formula, space group, case, functional, remark, result
substitutional S at a top-layer Co site of the Co/Si-terminated CoSi2(110) surface, -, S moves off-site on relaxation, r²SCAN+rVV10 on rescaled rev-vdW-DF2 geometries, the same calculation in rev-vdW-DF2 missed its lab check on pure metals, "substitutional formation energy (S from H2S(g) − H2(g), Co to ferromagnetic solid Co) -0.31 eV; energy of segregation from the corresponding site 3.8 Å deep to this site (negative if favorable) -2.29 eV"
NbN, "P-6m2, No. 187", germanium substitutional on nitrogen, r²SCAN, -, "Ge Bader charge -0.87 e; Ge site moment, m(Ge) 0 μ_B; trace of the relaxation volume tensor 13.4 Å3; minimum Ge-Nb distance 2.37 angstrom; minimum Ge-N distance 2.93 angstrom"
layered hexagonal (held flat) GaN with Lu on 33.3% of the cation sites, -, "clamped to the wurtzite phase's (0001) plane at +3% biaxial strain, one quasi-random Ga32Lu16N48 cell", HSE06 on r²SCAN+rVV10 geometries, not checked against measurements, ΔE vs. wurtzite film 233.0 meV per formula unit
Mo(PhEt)2 adsorbed on Mo(321) precovered with 7.8 O per nm², -, "1.67 nm² cell, PhEt: ethylbenzene", rev-vdW-DF2, "a pose with a barely broken bond is lower; an adsorbate's ring lies on the surface, and has nearly left its metal; an adsorbed state may be short-lived", "shortest bond from adsorbate Mo to surface Mo 2.71 angstrom; d(C_ads–Mo_surf), shortest 2.14 angstrom; largest C-C bond length inside the adsorbate 1.54 angstrom; max. Mo-C bond length (adsorbate) 2.58 angstrom; length of the Mo–H bond in the adsorbed state 2.15 angstrom"
C, Fd-3m, "Hf on C's site, charge -1, spin 1/2, about D2d symmetry, nucleus: C with 3 C at 1.49 Å and 1 Hf at 1.92 Å, 1.92 Å from the atom with the most spin, mean of 4 alike", HSE06, -, A_iso(¹³C) -9.73 MHz; ¹³C anisotropic hyperfine parameter b (A∥ = a + 2b) -0.46 MHz; net spin within the atom's Voronoi cell 0.026 electrons; s contribution to the site's PAW-sphere spin magnetisation -0.002 electrons; p-orbital spin population in the atom's PAW sphere -0.009 electrons
Ge, "Fd-3m, No. 227", "ordered alloy with silicon at a site fraction x = 1/16 on the germanium sublattice, Ge15Si (R3m), uncharged cell", r²SCAN, -, lattice constant a_avg expressed for the parent unit cell 5.663 angstrom
GaP, -, "palladium substitutional on gallium, charge 0, spin 3/2, about Td symmetry, nucleus: Ga with 4 P at 2.36 Å, 7.7 Å from the atom with the most spin, mean of 12 alike", PBEsol on HSE06 geometries, the ground state is unsure, net spin within the atom's Voronoi cell 0.006 electrons
Cu2O, Pn-3m, "Ge migration by the interstitial mechanism, path: the lowest for long-range travel, charge +2", PBEsol, a rival form or path lies close; not checked against measurements, "pressure derivative of the migration barrier, dE_m/dP -6.5 Å3; lowest slope of migration energy vs. tensile biaxial strain in the (001) plane among hop orientations 8 meV/%; biaxial strain sensitivity of the activation energy for migration, (001) plane, tension positive, signed maximum over orientations 23 meV/%; min. dE_m/dε over orientations (uniaxial stress ∥ [110], tensile ε > 0) -27 meV/%; upper limit over orientations of the slope of hopping barrier versus tensile strain, uniaxial loading along [110] 29 meV/%"
amorphous In-Ga-Zn oxide (In:Ga:Zn = 5:1:3), -, "O atom (bonded to 2 In and 2 Zn; 3.69 Å from the defect) at interstitial H (charge -1; as a hydroxyl; nearest metals Ga at 2.3 Å, Zn at 2.4 Å, In at 2.7 Å, Zn at 2.8 Å and In at 2.9 Å)", LAK on r²SCAN geometries, "such values missed their lab check; a learned potential made the glass; it may ionize in a larger cell; metals trap two of the electrons, and in HSE06 such forms are almost never as stable as charge +1; includes a lasting rearrangement of the glass", nuclear quadrupole coupling constant C_Q of ¹⁷O 2.34 MHz
single Mg adatom on the Rh(111) surface, -, -, PBEsol, the same calculation in r2SCAN+rVV10 missed its lab check on metal adatoms, adsorption energy relative to the free atom (negative = bound) -2.733 eV
protonolysis reaction Si(OCH3)4(g) + CH3CH2OH(g) → Si(OCH2CH3)(OCH3)3(g) + CH3OH(g), -, -, transition-state theory with Eckart tunneling on ωB97M-V//ωB97X-D3(BJ), this method missed its lab check on rates, log10(k_∞/cm³ molecule⁻¹ s⁻¹) at 100 °C -27.6; log10(k_∞/cm³ molecule⁻¹ s⁻¹) at 200 °C -25.1; log10(k_∞/cm³ molecule⁻¹ s⁻¹) at 300 °C -23.4; log10(k_∞/cm³ molecule⁻¹ s⁻¹) at 400 °C -22.2
bare Au(111), -, "ordered monolayer of the phosphonic acid C11H25O4P (R-PO(OH)2 → RPO3H* + ½ H2, R = 11-hydroxyundecyl), 3.43 molecules per nm², 1 per cell", rev-vdW-DF2, without the herringbone reconstruction, "number of gauche defects in the tails 0 per cell; average number of bonds between adsorbate and surface, N_b 2 per molecule; average adsorbate–substrate bond length d(O–Au) 2.29 angstrom"
hydrogenated amorphous silicon carbonitride (SiCN:H) with 21% H (modelled as Si46N32C26H28), -, "reaction Si-H + HBr → Si-Br + H2 of one molecule with one Si-H bond, at one 1.5 Å bond picked as typical, with the attacked Si bonded to H at 1.50, C at 1.78, C at 1.82 and C at 1.97 Å, and the leaving H to 1 Si", transition-state theory on r²SCAN+rVV10, not checked against measurements; the glass is a bond-switching model; other bonds change too; this glass's gap and easiest reactions may be those of defects; no tunnelling or back reaction, "log10 rate coefficient (s⁻¹, molecule already at the bond, 400 °C) 3.5; log10 of the reaction rate per bond in s⁻¹ at 400 °C, in equilibrium with the gas at 1 bar -0.1; log10 rate coefficient (s⁻¹, molecule already at the bond, 900 °C) 7.5; log10 of the reaction rate per bond in s⁻¹ at 900 °C, in equilibrium with the gas at 1 bar 2.5"
β-SiC, -, "interstitial nitrogen, defect charge +1, spin moment 2 μ_B, concentration 1·10²⁰ cm⁻³, neglecting scattering by free electrons and holes", PBEsol (partly with r²SCAN force constants) + T-matrix and Boltzmann transport, "the same calculation in r2SCAN missed its lab check on dopants that give free carriers; the defect's scattering is probably a little low; leaves out scattering by the defect's spin or reorientation; from a small supercell, whose images affect the defect strongly", mean phonon-defect scattering rate τ⁻¹ at 2 THz from the force-constant perturbation V_K alone 0.63 ns⁻¹; mean phonon-defect scattering rate τ⁻¹ at 3 THz from the force-constant perturbation V_K alone 5.0 ns⁻¹; mean phonon-defect scattering rate τ⁻¹ at 4 THz from the force-constant perturbation V_K alone 40 ns⁻¹; mean phonon-defect scattering rate τ⁻¹ at 6 THz from the force-constant perturbation V_K alone 86 ns⁻¹; mean phonon-defect scattering rate τ⁻¹ at 8 THz from the force-constant perturbation V_K alone 75 ns⁻¹; mean phonon-defect scattering rate τ⁻¹ at 12 THz from the force-constant perturbation V_K alone 33 ns⁻¹
bare Ru(0001), -, "band of the rock of CH3 bonded to Si (the lower in wavenumber of 2 such; 3 modes per cell) at the reacting site after the step SiMe3* → SiMe2* + Me* (earlier: SiMe3(NMe2) dissociates at its bond to NMe2), 1.0 nm² cell", r²SCAN+rVV10, such values missed their lab check in r2SCAN+rVV10; the product may have lower forms, lowest harmonic frequency in the band 686 cm⁻¹; ω_harm (highest mode of the band) 720 cm⁻¹
Al(CH2CHCH2)(N(CH3)2)* decomposition to Al(CH2CHCH2)* and N(CH3)2* on the aluminum-terminated (10-11) surface of Ni2Al3, -, -, r²SCAN+rVV10//rev-vdW-DF2, this method puts whole depositions too far uphill, "surface reaction energy ΔE, each adsorbate in its own cell 0.34 eV"
beta-Ga2O3, C2/m, "interstitial Ni, charge +2, 2 unpaired electrons, no free-carrier scattering, 1e20 defects/cm³, averaged over directions", r²SCAN + T-matrix and Boltzmann transport, this method missed its lab check on dopants that give free carriers; the defect's scattering is probably a little low; leaves out scattering by the defect's spin or reorientation, κ_ph at 300 K for a 20 nm phonon-boundary scattering length 4.82 W m-1 K-1; κ_ph at 300 K for a 100 nm phonon-boundary scattering length 7.40 W m-1 K-1; κ_ph at 300 K for a 1000 nm phonon-boundary scattering length 11.3 W m-1 K-1
bare α-Al2O3(0001), -, "reaction SiH2(NEt2)2 → SiH2(NEt2)* + NEt2* (dissociative adsorption), 1.37 nm² supercell", r²SCAN+rVV10, the saddle may be that of another motion, saddle-point distance R(Si···O) of the bond formed in the reaction 1.75 angstrom; saddle-point distance R(N···Al) of the bond formed in the reaction 1.81 angstrom; TS bond length of the scissile Si-N bond 2.97 angstrom
"Ta/Cu(110) (single adatom, 3% biaxial compression)", -, -, PBEsol, "the same calculation in r2SCAN+rVV10 missed its lab check on metal adatoms; the adatom is metastable, as it's lower once it enters or rearranges the surface; the adatom is partly embedded, or the surface buckles under it", adsorption energy relative to the free atom (negative = bound) -6.354 eV
a single Ag adatom at a B step (with a triangular microfacet) of Zr(0001), -, -, r²SCAN+rVV10, the slab's magnetism may be an artefact, energy change on moving from the terrace to the foot of the step -0.363 eV
WSi2, "I4/mmm, No. 139", W excess of 0.2 at.%, RPBE + transition-state theory with r²SCAN vibrations, the same calculation in r2SCAN missed its lab check on diffusion in compounds; may not be converged with the cell's size; a lower path may exist, activation energy for net-transport (non-tracer) diffusion of W in the basal plane at 300 °C 1.12 eV; common logarithm of the basal-plane net-transport diffusivity (not the tracer value) of tungsten in cm²/s at 100 °C -20.1; common logarithm of the basal-plane net-transport diffusivity (not the tracer value) of tungsten in cm²/s at 300 °C -14.8; common logarithm of the basal-plane net-transport diffusivity (not the tracer value) of tungsten in cm²/s at 400 °C -13.4
interstitially incorporated Co in amorphous LaAlO3, -, Fermi level at the middle of the band gap, DD-PBE0 on r²SCAN geometries, not checked against measurements; a learned potential made the glass, preferred charge state 2 e
a-In-Ga-O (cation ratio In:Ga = 3:1), -, "In atom (bonded to 5 O and 2 H; to 6 O without the defect; 1.86 Å from the defect) at an O vacancy holding two H (charge 0; as two H on metals; the missing O was bonded to 3 In and 1 Ga; nearest metals In at 2.1 Å, Ga at 2.2 Å, In at 2.3 Å, In at 2.4 Å and In at 3.3 Å)", HSE06 on r²SCAN geometries, "such values missed their lab check, which had only other elements; a learned potential made the glass; the sign means little, as η is near 1", quadrupole coupling constant C_Q of ¹¹⁵In 111 MHz
ordered Hf0.5Zr0.5O2, "Pc, No. 7", "fluorine substitutional on oxygen complexed with a lanthanum substitutional on hafnium, polar orthorhombic phase, Hf and Zr in alternate (001) planes, charge -2, on the O site with 2 Zr at 2.04 to 2.16 Å and 1 Hf at 2.13 Å, atom: O with 2 Zr at 2.06 to 2.29 Å, 1 Hf at 2.18 Å and 1 La at 2.30 Å, 2.3 Å from the defect", HSE06 ΔSCF on r²SCAN geometries, such values missed their lab check, O 1s core-level shift relative to the same site in the perfect crystal -0.66 eV; O 1s core-level binding energy shift relative to the average over O sites in the perfect crystal -0.43 eV
GaAs, "F-43m, No. 216", "C on the As sublattice at the Ga-terminated core of the Frank partial dislocation of vacancy character, Burgers vector b = 1/3⟨111⟩, dislocation line ∥ ⟨110⟩, stacking fault plane (111), most stable core found, defect spacing along the line 16.0 Å", HSE06 on r²SCAN geometries, "the same calculation in r2SCAN missed its lab check in Si; includes the potential of a charged line, which depends on the cell", binding energy to the dislocation in charge state -1 (positive = attractive) 0.39 eV
H/InN(000-1), -, "reaction GaH(g) → GaH* (adsorption of a growth species), three out of four top-layer atoms carry H, 1.30 nm² simulation cell", rev-vdW-DF2//r²SCAN+rVV10, not checked against measurements, E_ads (negative for exothermic adsorption) -1.41 eV
second saddle point on the aqueous HF2⁻ cleavage path of the Ge-Ge bond of GeH2(GeH3)-GeH3 (cluster model of germanium), -, "no further explicit waters, etchant at 1 mol/L, direct path with no adduct; at this point: H transfer", ωB97M-V/SMD//B3LYP-D4, -, Wiberg bond index (WBI) for the Ge-Ge bond to the departing group 0.03; IAO charge on the central Ge atom 0.73 e; IAO partial charge of the leaving germanium atom -0.04 e
process CH3C(O)OOH + GeF(OH)(SiH3)2 → CH3COOH + GeF(OH)(SiH3)(OSiH3) in the aqueous phase, -, "1 mol dm⁻³ in pure water, undissociated forms, no explicit solvent", ωB97M-V/C-PCM//B3LYP-D4, checked against only a few measurements, Δ_rG(25 °C) -457.5 kJ/mol
amorphous In-Ga-Zn oxide (In:Ga:Zn = 4:1:1), -, "Zn atom (bonded to 3 O; to 4 O without the defect; 2.49 Å from the defect) at an O vacancy (charge 0; the missing O was bonded to 3 In and 1 Zn; nearest metals In at 1.9 Å, In at 2.2 Å, Zn at 2.5 Å, In at 2.6 Å and Ga at 3.2 Å)", r²SCAN, not checked against measurements; a learned potential made the glass; with the core hole its sign may differ, "Zn 1s binding energy shift without final-state effects, relative to the Zn average in the defect-free film 0.66 eV; initial-state ΔBE(Zn 1s) vs. the same atom without the defect 0.97 eV"
a free-standing (0001) film of 4 cation layers cut from hexagonal (P-3m1) La2O3, -, "indexed on a 3.9 × 3.9 × 6.1 Å cell, 2×2 cell, with 1 × (3 O replaced by 2 N) on each face per 53 Å² cell", one-shot HSE06 on r²SCAN+rVV10 orbitals and geometries, this method missed its lab check; the k-mesh can miss a band edge, E_vac − E_VBM(bulk) averaged over both surfaces 6.09 eV
antipolar orthorhombic ZrO2 (space group Pbca) with an anion-site N fraction of 3.12% and a compensating O-site vacancy fraction of 1.56%, -, "Zr32O61N2 supercell in its lowest-energy orientation, clamped to the 0% biaxially strained (001) plane of the polar phase", r²SCAN+rVV10, not checked against measurements, total energy relative to the ferroelectric orthorhombic (Pca2_1) film -9.3 meV per formula unit
F⁻/NH4⁺-driven aqueous cleavage of the Si-O bond in the SiO_xN_y model cluster Si(NH2)3-OSiH3, -, "associative mechanism, 3 additional explicit waters, preformed etchant complex at 1 mol/L", ωB97M-V/C-PCM//B3LYP-D4, "this method missed its lab check; the change with temperature is unreliable; probably overstates the barrier, as another protonated group would leave first", per-bond log10 TST rate (rate in s⁻¹) for 1 M preassociated etchant at T = 80 °C 1.6